{"formula": "ferroelectric orthorhombic hafnia", "case": "lanthanum–vacancy defect pair (La_Hf–V_O), charge 0, spin 1/2, on the O site with 3 Hf at a mean 2.10 Å, about C1 symmetry, nucleus: O with 4 Hf at 2.04 to 2.25 Å, 5.47 Å from the atom with the most spin", "xc": "r²SCAN on HSE06 geometries", "remark": "the electron may be partly the host's own", "quadrupole coupling eQVzz/h of ¹⁷O [MHz]": -1.06, "net spin on the atom (in its Voronoi cell) [electrons]": 0.010}
{"formula": "alpha-aluminum oxide", "sg": "R-3c", "case": "magnesium–zinc defect pair (Mg_Al–Zn_Al), charge 0, spin 1, about C1 symmetry, nucleus: O with 3 Al at 1.86 to 1.95 Å and 1 Zn at 2.07 Å, 2.55 Å from the atom with the most spin", "xc": "r²SCAN on HSE06 geometries", "remark": "the sign means little, as η is near 1", "quadrupole coupling eQVzz/h of ¹⁷O [MHz]": -2.65}
{"formula": "monoclinic ZrO2", "sg": "P21/c", "case": "Al on Zr's site next to Sc on Zr's site, charge -1, spin 1/2, about C1 symmetry, nucleus: O with 3 Zr at 2.05 to 2.19 Å, 2.77 Å from the atom with the most spin", "xc": "r²SCAN on HSE06 geometries", "remark": "this charge is never the stable one", "quadrupole coupling eQVzz/h of ¹⁷O [MHz]": 0.95, "net spin on the atom (in its Voronoi cell) [electrons]": 0.045}
{"formula": "zircon-type hafnium orthosilicate", "case": "phosphorus–silicon defect pair (P_Si–Si_Hf), charge 0, spin 1/2, about C1 symmetry, nucleus: O with 2 Si at 1.66 to 1.78 Å and 1 Hf at 2.36 Å, 1.78 Å from the atom with the most spin", "xc": "r²SCAN on HSE06 geometries", "quadrupole coupling eQVzz/h of ¹⁷O [MHz]": -4.77, "net spin on the atom (in its Voronoi cell) [electrons]": 0.052}
{"formula": "alpha-quartz silicon dioxide", "sg": "P3_221", "case": "tin–copper defect pair (Sn_Si–Cu_i), charge +2, spin 1/2, about C1 symmetry, nucleus: O with 2 Si at 1.65 to 1.67 Å and 1 Cu at 2.22 Å, 2.22 Å from the atom with the most spin", "xc": "HSE06", "remark": "the sign means little, as η is near 1", "quadrupole coupling eQVzz/h of ¹⁷O [MHz]": -4.60, "field-gradient asymmetry η": 0.95}